DFT results

PBE predicts that ScO2 [P42/mnm] has a largest atomic moment of 0.47 μB, a magnetisation of 0.30 T, a size of the spin polarisation at Fermi level of 100 % and a lead of parallel spins over the best other order of 29 meV per magnetic atom.
PBE predicts that HfTaTe [P4/nmm, #129] has an energy of formation of -0.4 eV/atom.
r²SCAN predicts that Ta<sub>2</sub>NiSi<sub>2</sub> [C2/m, #12] has a net moment of 0.0 μB/atom.
r2SCAN+rVV10 gives ordered Sn<sub>1.8</sub>Si<sub>3.2</sub>O<sub>6</sub>S<sub>4</sub> [Cm, #8] an energy of formation of -2.0 eV/atom.
r²SCAN gives TlNiCoSe<sub>2</sub> [I-4m2, #119] a calculated band gap of 0.0 eV.
HSE06 gives beta-boron trioxide a calculated band gap of 10.6 eV. In experiments on B2O3 (amorphous), the optical gap is 7.2 eV (UV absorption edge).
r²SCAN predicts that RbGa3S5 [P21] has a density of 3.47 g/cm³, an energy above competing phases of 32 meV/atom and a cohesive energy of 3.67 eV/atom.
r²SCAN predicts that WBe<sub>2</sub>B<sub>2</sub> [I4/mmm, #139] has a density of 8.99 g/cm³, a cohesive energy of 5.74 eV/atom and a states at Fermi level of 0.20 per eV per atom.
r²SCAN predicts that Mg2ZnBeS4 [I-4] has a density of 2.66 g/cm³, an energy above competing phases of 48 meV/atom and a cohesive energy of 3.91 eV/atom.
PBE predicts that FeTa3O2 [Cmcm] has an energy of formation of -0.8 eV/atom.
r²SCAN predicts that delta-hafnium nitride has a shear modulus of 164.3 GPa and a Young's modulus of 413 GPa. Measurements on HfN (Fm-3m) find a shear modulus of 202 GPa (cubic) and a Young's modulus of 530 GPa (fcc).
r²SCAN gives Ca<sub>2</sub>PbCl<sub>6</sub> [P-62m, #189] an electronic permittivity by r2SCAN of 3.86.
r²SCAN predicts that VF3 [Im-3] has a net moment of 0.5 μB/atom.
PBE predicts that FeScSbO6 [P42nm] has a calculated band gap of 0.5 eV.
HSE06+D3 gives rhombohedral YOF [R-3m] (remark: without LO-TO splitting) a top optical phonon of 499 cm-1.
LDA predicts that NbMn<sub>6</sub>P<sub>4</sub> [P-6m2, #187] has a density of 7.39 g/cm³ and a states at Fermi level of 1.03 per eV per atom.